DFT-LDA gives Zr2GeSi3N8 (space group C2/m) (remark: doubtful: the cell and its end members may not have kept one structure) an energy of mixing from Ge3Si3N8 and Zr3Si3N8 in the R-3m structure of 70.31 meV/atom.